Calculated properties

At the r²SCAN level, Cl substituting for Al at the metastable form of the coincidence interface of NiAl(110) with N-terminated wurtzite AlN(000-1) (one solute atom per 0.93 nm², matched at 8:11 surface cells, rotated by 12.4°, AlN strained by 3.7% and -2.7%) (remark: not checked against measurements; an idealized interface, with no sites tried inside the AlN; the clean interface may be only metastable; the conductor would break within itself first; the fracture surfaces are metastable) shows an E_seg,FS (substitutional site in bulk NiAl, solute on the NiAl fracture surface, negative if favourable) of -5.70 eV.
According to r²SCAN, Si substituting for Ni at the coincidence interface of NiAl(110) with Si-terminated 3C-SiC(111) (one solute atom per 1.16 nm², matched at 10:14 surface cells, rotated by 10.9°, SiC strained by 1.4% and -0.6%) (remark: not checked against measurements; an idealized interface, with no sites tried inside the SiC; includes a transfer of charge that parted faces wouldn't have) has a surface segregation energy from a substitutional site in bulk NiAl to the SiC fracture surface (negative if favorable) of -1.69 eV.